Calculated properties

Calculations on Cd5ZnS3Se3 (P3m1) with HSE06 yield a calculated smallest direct gap of 1.681 eV.

Calculations on O₅SnW (I4mm, no. 107) (at a pressure of 12 GPa) with HSE06@PBE yield a calculated band gap of 3.64 eV.